| Compound | Space group | Functional | Energy of mixing from Ce and La in the Fm-3m structure [meV/atom] | Density of states within about 0.4 eV of the Fermi level [states/eV per atom] |
|---|---|---|---|---|
| intermetallic La3Ce | Pm-3m | GGA-PBEsol | 82.61 | 2.697 |